{"formula": "YBiTe2", "sg": "Cmcm", "xc": "DFT (r2SCAN)", "energy width of the hyperbolic regime [eV]": 0.00, "CIELAB chroma C*_ab": 2, "CIE L*": 75, "a*": 2, "b* value": 0.00, "smallest principal plasma frequency ħω_p [eV]": 0.68}
{"formula": "BiThTe", "sg": "P4/nmm", "xc": "DFT (r2SCAN)", "energy width of the hyperbolic regime [eV]": 0.84, "CIELAB chroma C*_ab": 8, "CIE L*": 68, "a*": -1, "b* value": -8, "smallest principal plasma frequency ħω_p [eV]": 1.31}
{"formula": "Hf2TlN3", "sg": "R-3m, no. 166", "xc": "r2SCAN+rVV10", "energy width of the hyperbolic regime [eV]": 0.05, "CIELAB chroma C*_ab": 9, "CIE L*": 55, "a*": 1, "b* value": -9, "smallest principal plasma frequency ħω_p [eV]": 1.66}
{"formula": "Al4AuRh", "sg": "I41/amd, no. 141", "xc": "DFT (r2SCAN)", "energy width of the hyperbolic regime [eV]": 0.00, "CIELAB chroma C*_ab": 34, "CIE L*": 89, "a*": -2, "b* value": 34, "smallest principal plasma frequency ħω_p [eV]": 7.08}
{"formula": "Zr2Sb", "sg": "I4/mmm, no. 139", "xc": "DFT (r2SCAN)", "energy width of the hyperbolic regime [eV]": 0.00, "CIELAB chroma C*_ab": 8, "CIE L*": 75, "a*": 2, "b* value": 8, "smallest principal plasma frequency ħω_p [eV]": 2.54}
{"formula": "Cu2BaSb2", "sg": "P4/nmm, no. 129", "xc": "DFT (r2SCAN)", "energy width of the hyperbolic regime [eV]": 0.24, "CIELAB chroma C*_ab": 10, "CIE L*": 69, "a*": -3, "b* value": -9, "smallest principal plasma frequency ħω_p [eV]": 2.37}
{"formula": "CaRhAs", "sg": "Pnma", "xc": "DFT (r2SCAN)", "energy width of the hyperbolic regime [eV]": 0.00, "CIELAB chroma C*_ab": 6, "CIE L*": 66, "a*": 6, "b* value": 2, "smallest principal plasma frequency ħω_p [eV]": 2.03}
{"formula": "LiY2Si2", "sg": "P4/mbm", "xc": "DFT (r2SCAN)", "energy width of the hyperbolic regime [eV]": 0.00, "CIE L*": 72, "smallest principal plasma frequency ħω_p [eV]": 2.49}
{"formula": "NbCd2S2", "sg": "R3m, no. 160", "xc": "r2SCAN+rVV10", "energy width of the hyperbolic regime [eV]": 0.14, "CIELAB chroma C*_ab": 3, "CIE L*": 69, "a*": -2, "b* value": 3, "smallest principal plasma frequency ħω_p [eV]": 3.79}
{"formula": "CdLi2Ge3", "sg": "I-42d, no. 122", "xc": "DFT (r2SCAN)", "energy width of the hyperbolic regime [eV]": 0.00, "CIELAB chroma C*_ab": 4, "CIE L*": 73, "a*": 2, "b* value": -4, "fraction of incident solar radiation absorbed by a flat surface [%]": 52}
{"formula": "AlPtMg", "sg": "F-43m, no. 216", "xc": "DFT (r2SCAN)", "energy width of the hyperbolic regime [eV]": 0.00, "CIELAB chroma C*_ab": 8, "CIE L*": 90, "a*": 3, "b* value": 7, "smallest principal plasma frequency ħω_p [eV]": 7.36}
{"formula": "Cu2Li3P2", "sg": "P3m1, no. 156", "xc": "DFT (r2SCAN)", "energy width of the hyperbolic regime [eV]": 1.28, "CIELAB chroma C*_ab": 8, "CIE L*": 55, "a*": 6, "b* value": -5, "smallest principal plasma frequency ħω_p [eV]": 0.22}
{"formula": "Nb2PbCF2", "sg": "P-3m1, no. 164", "xc": "r2SCAN+rVV10", "energy width of the hyperbolic regime [eV]": 1.07, "CIELAB chroma C*_ab": 6, "CIE L*": 82, "a*": 2, "b* value": 5, "smallest principal plasma frequency ħω_p [eV]": 0.20}
{"formula": "Y6B7F6", "sg": "C2/m, no. 12", "xc": "r2SCAN+rVV10", "energy width of the hyperbolic regime [eV]": 0.25, "CIELAB chroma C*_ab": 6, "CIE L*": 65, "a*": 3, "b* value": 5, "smallest principal plasma frequency ħω_p [eV]": 0.75}
{"formula": "ordered K0.5Na0.5Sn2", "sg": "F-43m, no. 216", "xc": "DFT (r2SCAN)", "energy width of the hyperbolic regime [eV]": 0.00, "CIELAB chroma C*_ab": 8, "CIE L*": 95, "a*": -1, "b* value": 8, "smallest principal plasma frequency ħω_p [eV]": 8.05}
{"formula": "SnSbTe4", "sg": "P-3m1, no. 164", "xc": "r2SCAN+rVV10", "energy width of the hyperbolic regime [eV]": 0.00, "CIELAB chroma C*_ab": 2, "CIE L*": 87, "a*": -1, "b* value": -2, "fraction of incident solar radiation absorbed by a flat surface [%]": 32}
{"formula": "CsCl-type SnSb", "sg": "Pm-3m, no. 221", "xc": "DFT (r2SCAN)", "energy width of the hyperbolic regime [eV]": 0.00, "CIELAB chroma C*_ab": 5, "CIE L*": 91, "a*": 1, "b* value": -5, "smallest principal plasma frequency ħω_p [eV]": 10.38}
{"formula": "LuB2C2", "sg": "P4/mbm, no. 127", "xc": "r2SCAN+rVV10", "energy width of the hyperbolic regime [eV]": 0.15, "CIELAB chroma C*_ab": 19, "CIE L*": 64, "a*": 11, "b* value": 16, "smallest principal plasma frequency ħω_p [eV]": 5.31}
{"formula": "Sn2RhSr", "sg": "Cmcm, no. 63", "xc": "DFT (r2SCAN)", "energy width of the hyperbolic regime [eV]": 0.00, "CIELAB chroma C*_ab": 1, "CIE L*": 69, "a*": 1, "b* value": -1, "smallest principal plasma frequency ħω_p [eV]": 3.49}
{"formula": "Zr2BaSbTe5", "sg": "Imm2, no. 44", "xc": "r2SCAN+rVV10", "energy width of the hyperbolic regime [eV]": 0.83, "CIELAB chroma C*_ab": 7, "CIE L*": 67, "a*": 2, "b* value": -7, "smallest principal plasma frequency ħω_p [eV]": 0.87}
{"formula": "CaGaGe", "sg": "P63/mmc", "xc": "DFT (r2SCAN)", "energy width of the hyperbolic regime [eV]": 0.00, "CIELAB chroma C*_ab": 2, "CIE L*": 77, "a*": 1, "b* value": 2, "smallest principal plasma frequency ħω_p [eV]": 1.84}
{"formula": "Ga2YCaSi2", "sg": "P-6m2, no. 187", "xc": "DFT (r2SCAN)", "energy width of the hyperbolic regime [eV]": 0.00, "CIELAB chroma C*_ab": 3, "CIE L*": 75, "a*": -1, "b* value": 2, "smallest principal plasma frequency ħω_p [eV]": 3.58}
{"formula": "GaCa", "sg": "Pm-3m, no. 221", "xc": "DFT (r2SCAN)", "energy width of the hyperbolic regime [eV]": 0.00, "smallest principal plasma frequency ħω_p [eV]": 6.65}
{"formula": "Ga2Zn4CaGe2", "sg": "P4/mmm, no. 123", "xc": "DFT (r2SCAN)", "energy width of the hyperbolic regime [eV]": 0.00, "CIELAB chroma C*_ab": 1, "CIE L*": 85, "a*": 1, "b* value": -1, "smallest principal plasma frequency ħω_p [eV]": 5.39}